DFT results

GGA-PBEsol predicts that W$_{2}$NiAl$_{3}$ (R-3m) has an incompressibility of 208 GPa. GGA-PBEsol predicts that ScAu$_{2}$Sn (P4/mmm) (remark: without LO-TO splitting) has a highest Γ-point phonon frequency of 212 cm^-1.